Simulation summary

Sc5HfCu4 (P4/mmm) by PET-OMat-S (machine-learned potential) → cell volume per atom 18 Å³/atom
K5AgO2Se (P4/mmm) by r2SCAN → bulk modulus B$_0$ 26 GPa